{"compound": "InGaZnO4 in the amorphous state", "system": "Ga atom (bonded to 4 O; 3.97 Å from the defect) at interstitial H (charge -1; as H on metal; nearest metals Zn at 1.6 Å, Zn at 1.7 Å, Ga at 2.5 Å, Ga at 2.8 Å and In at 3.5 Å)", "method": "HSE06 on r²SCAN geometries", "remark": "such values missed their lab check; a learned potential made the glass; usually not the lowest form at this charge; includes a lasting rearrangement of the glass", "quadrupole coupling C_Q of ⁷¹Ga [MHz]": 14.8}